Computed values

1. Ca1 Ni2 Sb2 (C2/m, monoclinic): r2SCAN volume 20.2 Å^3/atom
2. Ba1 Ge4 Ir4 La1 (P4/mmm, tetragonal): r2SCAN volume 19.9 Å^3/atom
3. La5Zn2Sb (I4/mcm): r2SCAN volume 30.8 Å^3/atom
4. As4 Ni6 Sc1 (P-6m2, hexagonal): r2SCAN volume 13.3 Å^3/atom
5. Ba2 Ca5 Sr4 (C2/m, monoclinic): r2SCAN volume 53.7 Å^3/atom
6. Ca1 La1 Pt4 Sn2 (P-6m2, hexagonal): r2SCAN volume 21.3 Å^3/atom
7. KCmO2 (R-3m): r2SCAN volume 17.3 Å^3/atom
8. Mg6PtAg5 (Cmmm): r2SCAN volume 17.6 Å^3/atom
9. Cu1 Hf1 Pt1 Rh1 (Pmmm, orthorhombic): r2SCAN volume 15.0 Å^3/atom
10. La2 S4 Zn1 (P2$_1$/m, monoclinic): r2SCAN volume 23.7 Å^3/atom
11. Fe5 Ge1 Rh6 (P2/m, monoclinic): r2SCAN volume 13.4 Å^3/atom
12. Ge2 La6 P1 S3 (C2/m, monoclinic): r²SCAN+rVV10 volume 27.7 Å^3/atom
13. Li8 Mn2 O11 Pa2 (P1, triclinic): r²SCAN+U volume 11.0 Å^3/atom
14. Ba2 Ca15 Sr2 (R-3m, rhombohedral): r2SCAN volume 49.8 Å^3/atom
15. Ag1 Nb3 S6 (P6$_3$/mcm, hexagonal): r2SCAN volume 19.9 Å^3/atom
16. La2Mg16Al (R3m): r2SCAN volume 24.3 Å^3/atom
17. Fe8 Nb3 Rh1 (P3m1, trigonal): r2SCAN volume 13.3 Å^3/atom
18. Al1 Ga2 Sr8 (C2/m, monoclinic): r2SCAN volume 38.9 Å^3/atom
19. Ce2 I6 La1 (P-1, triclinic): r²SCAN+rVV10 volume 40.6 Å^3/atom
20. Ba2 Ga1 In4 Zn3 (P-4m2, tetragonal): r2SCAN volume 25.6 Å^3/atom
21. Ba3 Pd3 Zn8 (Immm, orthorhombic): r2SCAN volume 22.1 Å^3/atom
22. Al1 Ru1 Sc2 (Fm-3m, cubic): r2SCAN volume 17.7 Å^3/atom
23. ThTcAl (Pnma): r2SCAN volume 20.8 Å^3/atom
24. Mo3 S4 Te2 (P3m1, trigonal): r²SCAN+rVV10 volume 20.9 Å^3/atom
25. As3 P2 Sc6 Se1 (C2/m, monoclinic): r2SCAN volume 19.9 Å^3/atom
26. MgHf2Ru5B2 (P4/mbm): r2SCAN volume 13.5 Å^3/atom
27. Se4 Sn1 Sr3 (P4/mmm, tetragonal): r²SCAN+rVV10 volume 29.6 Å^3/atom
28. Al3 Cr1 La2 (R-3m, rhombohedral): r2SCAN volume 22.5 Å^3/atom
29. Li3 Pa1 Se6 Sr2 (C2/m, monoclinic): r²SCAN+rVV10 volume 25.4 Å^3/atom
30. Ba2 Sn1 Te5 Zn1 (Cmc2$_1$, orthorhombic): r²SCAN+rVV10 volume 34.7 Å^3/atom
31. Eu1 Fr1 Mo2 O8 (P-3m1, trigonal): r²SCAN+U volume 22.5 Å^3/atom
32. B1 C1 Hf4 S2 (P2/m, monoclinic): r2SCAN volume 15.4 Å^3/atom